Computed values

In the lab, Al0.8Ga0.2Sb (alloy, F-43m) shows a band gap of 1.49 eV (300 K, cast ingot, p-type 8.6e17 to 2.8e18 cm-3, optical).
Q: What does HSE06 give for Al4GaSb5 (Imm2, No. 44)?
A: The calculated band gap is 1.57 eV.